Calculated properties

* Y2TaNbN4O2 in C2: vdW-DF2 energy of formation -2.1 eV per atom
* IrSr2Ge in R3m, rhombohedral: vdW-DF3-opt1 (remark: doubtful: it includes the strain energy of another functional's geometry) energy of formation -0.5 eV per atom
* Al2Ge2O7 in C2/c, monoclinic: DFT (r2SCAN) energy of formation -2.5 eV per atom
* Ga2B4AsSb5 in Pmm2, orthorhombic: DFT (r2SCAN) energy of formation 0.2 eV per atom
* Al3PdCo2 in P4/mmm, tetragonal: DFT-PBEsol energy of formation -0.7 eV per atom
* Sc5SiTe5 in C2/m: DFT (r2SCAN) energy of formation -1.3 eV per atom
* Al4Rh4Ir4Cd3Mg in P-43m, cubic: PET-OMat-S (machine-learned potential) energy of formation -0.5 eV per atom
* Al3Ni2Rh in P4/mmm, tetragonal: DFT (r2SCAN) energy of formation -0.8 eV per atom
* YH2Cl in P6/mmm, hexagonal: SCAN (remark: doubtful: it includes the strain energy of another functional's geometry) energy of formation -1.3 eV per atom
* SnAlS2 in I4/mcm, tetragonal: PET-OMat-S (machine-learned potential) energy of formation -0.7 eV per atom
* Mo4W2NbTa2 in C2/m, monoclinic: MACE-MPA-0 (machine-learned potential) energy of formation -0.1 eV per atom
* TiHf3S3Se5 in Pm, monoclinic, freestanding sheet, 1L nanosheet: r²SCAN+rVV10 energy of formation -1.5 eV per atom
* In2Sb2Se3Te3 in P1, triclinic: SevenNet-l3i5 (machine-learned potential) (remark: doubtful: it includes the strain energy of another functional's geometry) energy of formation -0.3 eV per atom
* Cd5MgHg2Te8 in Pm, monoclinic: DFT-PBEsol energy of formation -0.4 eV per atom
* chalcopyrite SnMgSb2: SCAN (remark: doubtful: it includes the strain energy of another functional's geometry) energy of formation -0.1 eV per atom
* RuTaTi4 in C2/m, monoclinic: DFT (LDA) (remark: doubtful: it includes the strain energy of another functional's geometry) energy of formation -0.2 eV per atom